HSE06 on r²SCAN geometries run on a-InGaZnO4 (low density, 5.24 g/cc), Ga atom (bonded to 4 O; 3.91 Å from the defect) at an O vacancy holding one H (charge -1; as H on metal; the missing O was bonded to 2 In, 1 Ga and 1 Zn; nearest metals Zn at 1.8 Å, Ga at 1.9 Å, In at 2.0 Å, In at 2.6 Å and In at 3.8 Å) (remark: such values missed their lab check; a learned potential made the glass; it may ionize in a larger cell; metals trap two of the electrons, and in HSE06 such forms are almost never as stable as charge +1) finished: quadrupole coupling C_Q of ⁷¹Ga = -12.4 MHz